Simulation summary

| Crystal | Space group | Case | Method | Remark | Result |
|---|---|---|---|---|---|
| monoclinic HfO$_{2}$ | #14 | Ru$_{\mathrm{i}}$ defect, charge +2, spin 1, about Ci symmetry, nucleus: O with 1 Ru at 2.00 Å and 3 Hf at 2.12 to 2.22 Å, 2.0 Å from the atom with the most spin, mean of 2 alike | DD-PBE0 on HSE06 geometries | the ground state is unsure | isotropic ¹⁷O HFCC -2.49 MHz; axial component of the ¹⁷O hyperfine tensor, (A∥ − A$_{iso}$)/2 -2.74 MHz; eQV_zz/h at the ¹⁷O nucleus -3.26 MHz; atomic spin population (Voronoi partitioning) 0.049 electrons |
| quartz (SiO$_{2}$) | #154 | H$_{\mathrm{i}}$-P$_{\mathrm{Si}}$ associate, charge +1, spin 1/2, about C1 symmetry, nucleus: O with 1 P at 1.55 Å and 1 Si at 1.68 Å, 1.55 Å from the atom with the most spin | HSE06 | this charge is never the stable one | isotropic ¹⁷O HFCC -23.7 MHz; axial component of the ¹⁷O hyperfine tensor, (A∥ − A$_{iso}$)/2 -20.1 MHz; eQV_zz/h at the ¹⁷O nucleus -6.54 MHz; nuclear quadrupole coupling asymmetry η 0.45; atomic spin population (Voronoi partitioning) 0.105 electrons; PAW-sphere s spin population of the atom 0.003 electrons |